Calculated properties

ordered Ge$_{0.5}$Sn$_{2.5}$N$_{4}$ (No. 216), uniaxial strain ∥ [001]: -3% | PET-OMat-S (machine-learned potential) | E(ε) − E(0) 7.187 meV/atom | uniaxial tensile stress (negative in compression) -5.805 GPa
SrBi (Cmcm) | GGA-PBEsol | near-Fermi-level density of states (DOS, window half-width ≈ 0.2 eV) 0.748 states/eV per atom | ⟨v$_{F}$⟩ 4.192 10⁵ m/s
MgZn2O3 (P3m1), -3% biaxial strain in the (0001) plane, other dimensions held | CHGNet 0.3.0 (machine-learned potential) | E(ε) − E(0) 19.84 meV/atom | mean in-plane stress σ$_{∥}$ (positive = tensile) -9.155 GPa
Ti6CN5 (P2/m) | LDA | near-Fermi-level density of states (DOS, window half-width ≈ 0.4 eV) 0.375 states/eV per atom